At the r²SCAN level, tetragonal Pd4NaSi4 (I422, no. 97) shows a shear modulus of 40 GPa and a Young's modulus of 108 GPa.

At the r²SCAN level, Ga2Nb5O10 (Amm2) shows a shear modulus of 43 GPa and a Young's modulus of 110 GPa.

At the r2SCAN+rVV10 level, rhombohedral ordered Sn0.25Ge0.75Se2O6 (R-3, no. 148) shows a shear modulus of 40 GPa and a Young's modulus of 99 GPa.

At the r²SCAN level, trigonal Nb12Sc6C17 (P-31m, no. 162) shows a shear modulus of 172 GPa and a Young's modulus of 417 GPa.

According to r2SCAN+rVV10, hexagonal ThLa2 (P6/mmm, no. 191) has a shear modulus of 10 GPa and a Young's modulus of 27 GPa.

At the r²SCAN level, Ho8Ir7Si (Pm-3m) shows a shear modulus of 22 GPa and a Young's modulus of 62 GPa.

According to r²SCAN, orthorhombic Sm3BCN4 (Imm2, no. 44) has a shear modulus of 106 GPa and a Young's modulus of 262 GPa.

At the r²SCAN level, tetragonal Zr4Mg3LiN8 (P-4m2, no. 115) shows a shear modulus of 118 GPa and a Young's modulus of 292 GPa.

At the r2SCAN+U level, triclinic AlMn2CuO6 (P1, no. 1) shows a shear modulus of 97 GPa and a Young's modulus of 249 GPa.

According to r2SCAN+rVV10, Li2Ag8Pb5Mg5S20 (I-4) has a shear modulus of 13 GPa and a Young's modulus of 36 GPa.

According to r²SCAN, monoclinic Si3O3N2 (Cc, no. 9) has a shear modulus of 76 GPa and a Young's modulus of 192 GPa.

According to r²SCAN, LiCu3Sn2O6 (C2/m) has a shear modulus of 44 GPa and a Young's modulus of 116 GPa.